{"compound": "interstitial-type O defect near the boundary of non-crystalline ZrO2 on non-crystalline SiO2", "system": "0.4 Å inward from interface 1 in amorphous ZrO2, bonded to 1 O + 1 Zr at q = +2 and to 1 Si + 1 Zr at q = -2", "method": "HISS", "remark": "one site in one model; shallow levels aren't counted; includes a wider rearrangement of the stack", "stable charge state at the VBM of amorphous ZrO2 [e]": 2, "charge state of lowest formation energy at the conduction band minimum of amorphous ZrO2 [e]": -2}